Within r²SCAN+rVV10, CF2 adsorbed on InP(100)-(2×2), ending in P dimers with one H each (coverage 0.72 per nm², reacted: its C on 2 P, inserted into a surface bond, and in the surface 1 P-P bond opened) (remark: not checked against measurements; other products may be lower) is found to have a reactive adsorption energy from the gas (negative if exothermic) of -2.28 eV.
NO adsorbed on H-terminated Ge(100)-(2×1) with one H per dimer atom (coverage 0.78 per nm², reacted: its N on 2 Ge, inserted into a surface bond, and in the surface 1 Ge-Ge bond opened) was studied in r²SCAN+rVV10 (remark: not checked against measurements; other products may be lower), where its reactive adsorption energy from the gas (negative if exothermic) equals -0.70 eV.
Within HSE06-D3//r²SCAN+rVV10, Hf(NMe2)4 adsorbed on fluorinated anatase TiO2(001), with 4.7 terminal F per nm² (coverage 0.78 per nm², reacted: split into HfC6H18N3 (on F, O and Ti) and C2H6N (on Ti), 1 Hf-N bond opened) (remark: not checked against measurements; the real surface's reconstruction is left out; other products may be lower) is found to have a reactive adsorption energy from the gas (negative if exothermic) of -3.28 eV.
MoCl₅ on the unpassivated (111) face of bixbyite-phase In₂O₃ (coverage 0.56 per nm², reacted: split into MoOCl3 (with O from the surface, on In and O) and 2 × Cl (on In), 2 Mo-Cl bonds opened) was studied in HSE06-D3//r²SCAN+rVV10 (remark: not checked against measurements; other products may be lower), where its reactive adsorption energy from the gas (negative if exothermic) equals -6.26 eV.
Within rev-vdW-DF2//r²SCAN+rVV10, acetic acid adsorbed on bare Si(111), with adatoms and rest atoms (2×2) (coverage 0.65 per nm², reacted: 1 of its O on 1 Si, 1 of its C on 1 Si, inserted into a surface bond, and in the surface 1 Si-Si bond opened) (remark: the same calculation in r2SCAN+rVV10 missed its lab check; other products may be lower) is found to have a reactive adsorption energy from the gas (negative if exothermic) of -1.32 eV.
GaEt3 adsorbed on fluorinated β-Ga2O3(010), with 2.9 terminal F and 8.7 bridging F per nm² (coverage 0.73 per nm², reacted: split into GaC4H10 (on F) and C2H5 (on Ga), 1 Ga-C bond opened) was studied in HSE06-D3//r²SCAN+rVV10 (remark: not checked against measurements; the surface is metastable, as it has a lower form; other products may be lower), where its reactive adsorption energy from the gas (negative if exothermic) equals -3.02 eV.
clean GaN(101̄0) with adsorbed Si₂Cl₆ (coverage 1.01 per nm², reacted: split into Si2Cl4 (on Ga and N) and 2 × Cl (on Ga), 2 Si-Cl bonds opened) was studied in rev-vdW-DF2//r²SCAN+rVV10 (remark: not checked against measurements; other products may be lower), where its reactive adsorption energy from the gas (negative if exothermic) equals -4.65 eV.
Within rev-vdW-DF2//r²SCAN+rVV10, C₂H₄ on Si₀.₅Ge₀.₅(100) where every dimer has OH on its Si atom and H on its Ge atom, these alternating sides along the row (coverage 0.82 per nm², reacted: 1 of its C on 1 Si, 1 of its C on 1 Ge, inserted into a surface bond, and in the surface 1 Ge-Si bond opened) (remark: not checked against measurements; one random arrangement of the alloy; other products may be lower) is found to have a reactive adsorption energy from the gas (negative if exothermic) of -1.14 eV.